Simulation summary

Within r²SCAN, a Ga atom (bonded to 5 O; to 6 O without the defect; 2.33 Å from the defect) at an O vacancy holding two H (charge +2; as one H on metal and a hydroxyl; the missing O was bonded to 3 Ga; nearest metals Ga at 2.0 Å, Ga at 2.1 Å, Ga at 2.3 Å, Ga at 2.8 Å and Ga at 3.1 Å) in non-crystalline In-Ga oxide of metal composition In:Ga = 1:2 (remark: such values missed their lab check; a learned potential made the glass) is found to have a quadrupole coupling C_Q of ⁷¹Ga of -16.6 MHz and a field-gradient asymmetry η of 0.84.
Within HSE06, a Mg–C defect pair (Mg_Hf–C_O) in monoclinic HfO₂ (charge -1, spin 1/2, on the O site with 3 Hf at a mean 2.08 Å, about C1 symmetry, nucleus: Mg with 6 O at 2.10 to 2.30 Å and 1 C at 2.34 Å, part of the defect, 2.34 Å from the atom with the most spin) (remark: this charge is never the stable one) is found to have a quadrupole coupling eQVzz/h of ²⁵Mg of 4.12 MHz, a field-gradient asymmetry η of 0.33, a net spin on the atom (in its Voronoi cell) of 0.011 electrons, a net p spin on the atom (in its PAW sphere) of 0.001 electrons and a net d spin on the atom (in its PAW sphere) of 0.001 electrons.
Within HISS, amorphous indium titanium oxide (In:Ti = 5:1 in atomic ratio) with interstitial hydrogen (155-atom model no. 5, E_F = E_CBM, chemical potential from ½H₂) (remark: a learned potential made the glass; not checked against measurements) is found to have a formation energy at the most stable site (charge +1) of -0.71 eV and a formation energy at the most stable site (charge -1, counting only the hydride at -1) of 0.42 eV.
Within r2SCAN ΔSCF on HSE06 geometries, an O atom (bonded to 3 Al at 1.78 to 1.93 Å; 2.3 Å from the defect's centre; 4.6 Å into the amorphous Al2O3 from the other interface) at an O vacancy (charge 0; 5.4 Å into the amorphous Al2O3 from the interface) in a stack of amorphous Al2O3 on β-Ga2O3(-201) (remark: atoms' shifts narrowly missed their lab check; one small model of the interface; the glass has partly ordered) is found to have a core-level O 1s binding-energy shift (relative to the same atom without the defect) of -0.52 eV.
Tc replacing Zr (Tc_Zr) in monoclinic ZrO₂ (charge -3, spin 1, about C1 symmetry, nucleus: O with 1 Tc at 2.07 Å and 3 Zr at 2.09 to 2.25 Å, 2.07 Å from the atom with the most spin) was studied in DD-PBE0 on HSE06 geometries (remark: this charge is never the stable one; the ground state is unsure), where its isotropic ¹⁷O hyperfine coupling a equals -4.72 MHz, its axial ¹⁷O hyperfine coupling b (A∥ = a + 2b) equals 2.53 MHz, its quadrupole coupling eQVzz/h of ¹⁷O equals -1.79 MHz and its net spin on the atom (in its Voronoi cell) equals 0.063 electrons.
Sc replacing Ta (Sc_Ta) in TaC (Fm3̄m, cubic) was studied in RPBE on r2SCAN geometries (remark: not checked against measurements), where its solution energy (against bulk Sc and bulk Ta) equals -0.98 eV.
Within transition-state theory with Eckart tunneling on ωB97M-V//ωB97X-D3(BJ), the gas-phase ligand exchange Nb(N(CH3)2)5 + Si2H6 → NbH(N(CH3)2)4 + CH3N(CH3)SiH2SiH3 (remark: not checked against measurements) is found to have a log10 of the rate constant in cm³ molecule⁻¹ s⁻¹ (100 °C, high-pressure limit) of -23.0, a log10 of the rate constant in cm³ molecule⁻¹ s⁻¹ (200 °C, high-pressure limit) of -21.6, a log10 of the rate constant in cm³ molecule⁻¹ s⁻¹ (300 °C, high-pressure limit) of -20.7 and a log10 of the rate constant in cm³ molecule⁻¹ s⁻¹ (400 °C, high-pressure limit) of -20.0.
Within r2SCAN molecular dynamics, one impact of a neutral 25 eV Ne atom on reorganized amorphous Si₃N₄ network with fluorine and NH present (normal incidence, impact parameter 1.77 Å to H (0.7 Å above the top) and 1.30 Å to N (at the top), slab at 0 K, depths below the host's highest atom, negative above it) (remark: one trajectory, not a mean; a learned potential made the glass) is found to have a gain in potential energy (at 146.7 fs) of 8.40 eV and a gain in potential energy (at 186.9 fs) of 8.00 eV.